DFT-r2SCAN predicts that the Ni-Ir compound NiIr3 [Pm-3m, No. 221] (remark: doubtful) has an energy of mixing from Ir and Ni in the Fm-3m structure of 72.00 meV/atom.